First-principles data

the reaction cyclo[CH2CH2CH2CHCH]* → cyclo[CH2CH2CHCHCH]* + H* on Ni/Si-terminated NiSi(010) (axes b < a < c) by harmonic transition-state theory on r²SCAN+rVV10//rev-vdW-DF2 (remark: the same calculation in rev-vdW-DF2 missed its lab check on barriers; the saddle has no imaginary mode on a rigid slab; the barrier may be too low, as DFT didn't follow the whole path) -> log₁₀ of the forward rate constant kf (s⁻¹) at 200 °C 0.5, log₁₀ of the forward rate constant kf (s⁻¹) at 300 °C 2.5, log₁₀ of the forward rate constant kf (s⁻¹) at 400 °C 3.9, log10 of the reverse rate constant in s⁻¹ at 300 °C, per site at unit coverages 3.9, log10 of the fraction of gas-phase collisions with the surface that lead to reaction at 300 °C 0.0
AlH(CH₃)₂* → Al(CH₃)₂* + H* over Al-terminated Al₃Ti(110) in the presence of 3.6 CH₃CH(CH₃)O per nm², 1.4 nm² cell by harmonic transition-state theory on rev-vdW-DF2 (remark: this method missed its lab check on clean surfaces' barriers; the layer rearranges into a higher form than its reference, and a lower one may exist; an adsorbed state may be short-lived; the barrier may be too low, as DFT didn't follow the whole path) -> log₁₀ of the forward rate constant kf (s⁻¹) at 200 °C 5.5, log₁₀ of the forward rate constant kf (s⁻¹) at 300 °C 7.0, log₁₀ of the forward rate constant kf (s⁻¹) at 400 °C 8.0, log10 of the reverse rate constant in s⁻¹ at 300 °C, per site at unit coverages -0.4
elementary step cyclo[CCHCH₂CH₂CHCHCHCH]* → cyclo[CCHCH₂CHCHCHCHCH]* + H* on the Al/Cu-terminated θ-CuAl₂(101) surface by harmonic transition-state theory on optB88-vdW//rev-vdW-DF2 (remark: the same calculation in rev-vdW-DF2 missed its lab check on barriers; the barrier may be too low, as DFT didn't follow the whole path) -> log₁₀ of the forward rate constant kf (s⁻¹) at 200 °C 0.0, log₁₀ of the forward rate constant kf (s⁻¹) at 300 °C 2.3, log₁₀ of the forward rate constant kf (s⁻¹) at 400 °C 4.0, log10 of the reverse rate constant in s⁻¹ at 300 °C, per site at unit coverages 3.1
reaction Co(acac)3* → Co(CH3C(O)CHC(CH2)O)(acac)2* + H* on Si-terminated CoSi2(111) precovered with 4.0 I per nm², 1.49 nm² cell, acac: acetylacetonate by harmonic transition-state theory on rev-vdW-DF2 (remark: this method missed its lab check on clean surfaces' barriers; may be too fast, as any rise to the separated fragments isn't counted) -> log₁₀ of the forward rate constant kf (s⁻¹) at 200 °C -3.3, log₁₀ of the forward rate constant kf (s⁻¹) at 300 °C -0.6, log₁₀ of the forward rate constant kf (s⁻¹) at 400 °C 1.3, log10 of the reactive sticking coefficient at 300 °C, neglecting site blocking by the layer -11.2
reaction Mo(N(CH3)2)4* → Mo(CH3NCH2)(N(CH3)2)3* + H* on Mo/Si-terminated tetragonal MoSi2(110) by harmonic transition-state theory on optB88-vdW//rev-vdW-DF2 (remark: the same calculation in rev-vdW-DF2 missed its lab check on barriers) -> log₁₀ of the forward rate constant kf (s⁻¹) at 200 °C 7.1, log₁₀ of the forward rate constant kf (s⁻¹) at 300 °C 8.2, log₁₀ of the forward rate constant kf (s⁻¹) at 400 °C 8.9, log10 of the reverse rate constant in s⁻¹ at 300 °C, per site at unit coverages 6.3, log10 of the fraction of gas-phase collisions with the surface that lead to reaction at 300 °C 0.0
reaction Si2Cl6* → 2 SiCl3* on Ni-terminated δ-Ni2Si(100) (axes b < a < c) precovered with 22.9 Ni per nm², 1.05 nm² cell by harmonic transition-state theory on RPBE//rev-vdW-DF2 (remark: the path may rise further; only an estimate, as no saddle converged; may be too fast, as any rise to the separated fragments isn't counted; further bonds break past the saddle; the reactant is unbound in this method, so this means little) -> log₁₀ of the forward rate constant kf (s⁻¹) at 200 °C 10.7, log₁₀ of the forward rate constant kf (s⁻¹) at 300 °C 10.9, log₁₀ of the forward rate constant kf (s⁻¹) at 400 °C 11.1
the reaction WF6* → WF5* + F* on Si-terminated tetragonal WSi2(112) precovered with 14.5 Si per nm², 1.24 nm² cell by harmonic transition-state theory on optB88-vdW//rev-vdW-DF2 (remark: the same calculation in rev-vdW-DF2 missed its lab check on clean surfaces' barriers; an adsorbed state may be short-lived; the search may have missed a lower arrangement of the layer; the saddle is mainly another motion than the bond's breaking; may be too fast, as any rise to the separated fragments isn't counted) -> log₁₀ of the forward rate constant kf (s⁻¹) at 200 °C 10.9, log₁₀ of the forward rate constant kf (s⁻¹) at 300 °C 11.1, log₁₀ of the forward rate constant kf (s⁻¹) at 400 °C 11.2
the reaction CH3CHCH2* → CH3CHCH* + H* on Si/Ti-terminated Ti5Si3(0001) by harmonic transition-state theory on rev-vdW-DF2 (remark: this method missed its lab check on barriers; the program warned about an electronic state) -> log₁₀ of the forward rate constant kf (s⁻¹) at 200 °C 7.4, log₁₀ of the forward rate constant kf (s⁻¹) at 300 °C 8.4, log₁₀ of the forward rate constant kf (s⁻¹) at 400 °C 9.1, log10 of the reverse rate constant in s⁻¹ at 300 °C, per site at unit coverages -2.9, log10 of the fraction of gas-phase collisions with the surface that lead to reaction at 300 °C 0.0
reaction Rh(MeCp)* + O* → Rh* + cyclo[C(CH3)(O)CHCHCHCH]* on Rh(211) by harmonic transition-state theory on rev-vdW-DF2 (remark: this method missed its lab check on barriers; an adsorbate's ring lies on the surface, and has nearly left its metal; the saddle is only one stage's, and another may be higher; a much lower path may exist; DFT didn't follow the whole path) -> log10 of the forward rate coefficient in s⁻¹ per surface site at 200 °C, for unit coverages of the reactants -9.9, log10 of the forward rate coefficient in s⁻¹ per surface site at 300 °C, for unit coverages of the reactants -5.9, log10 of the forward rate coefficient in s⁻¹ per surface site at 400 °C, for unit coverages of the reactants -3.1
surface reaction CCHC(CC)CC_ads → CCHCCC_ads + C2_ads at the Al/Ru-terminated (110) surface of RuAl by harmonic transition-state theory on optB88-vdW//rev-vdW-DF2 (remark: the same calculation in rev-vdW-DF2 missed its lab check on barriers) -> log₁₀ of the forward rate constant kf (s⁻¹) at 200 °C 1.6, log₁₀ of the forward rate constant kf (s⁻¹) at 300 °C 3.7, log₁₀ of the forward rate constant kf (s⁻¹) at 400 °C 5.2, log10 of the reverse rate constant in s⁻¹ at 300 °C, per site at unit coverages 4.3
reaction Ni(iPr-dad)2* → Ni(CH3CH(CH3)NCHCHNC(CH3)CH3)(iPr-dad)* + H* on Al-terminated Ni2Al3(10-11), iPr-dad: 1,4-diisopropyl-1,4-diazabutadiene by harmonic transition-state theory on optB88-vdW//rev-vdW-DF2 (remark: the same calculation in rev-vdW-DF2 missed its lab check on barriers; a reactant or product has no intact minimum) -> log₁₀ of the forward rate constant kf (s⁻¹) at 200 °C 2.2, log₁₀ of the forward rate constant kf (s⁻¹) at 300 °C 3.9, log₁₀ of the forward rate constant kf (s⁻¹) at 400 °C 5.1, log10 of the fraction of gas-phase collisions with the surface that lead to reaction at 300 °C 0.0
the reaction TaBr5* → TaBr4* + Br* on Si-terminated TaSi2(10-12) precovered with 6.5 I per nm², 1.53 nm² cell by harmonic transition-state theory on optB88-vdW//rev-vdW-DF2 (remark: the same calculation in rev-vdW-DF2 missed its lab check on clean surfaces' barriers; the surface itself rearranges; an adsorbed state may be short-lived; the layer rearranges into a higher form than its reference, and a lower one may exist; the search may have missed a lower arrangement of the layer; only an estimate, as no saddle converged; may be too fast, as any rise to the separated fragments isn't counted) -> log₁₀ of the forward rate constant kf (s⁻¹) at 200 °C -4.2, log₁₀ of the forward rate constant kf (s⁻¹) at 300 °C -1.2, log₁₀ of the forward rate constant kf (s⁻¹) at 400 °C 0.9